{"compound": "hexagonal Ta2Si", "space_group": "P6222", "system": "substrate: diamond(111)", "method": "DFT (r2SCAN)", "ε_misfit (best simple match on diamond(111)) [%]": 0.3, "ε_misfit (best symmetry-preserving match on diamond(111)) [%]": 0.3, "in-plane strain for the best simple symmetry-conserving match to (111)-oriented diamond [%]": 0.3, "minimal coincident interface area with diamond(111) within 2% mismatch [Å²]": 22}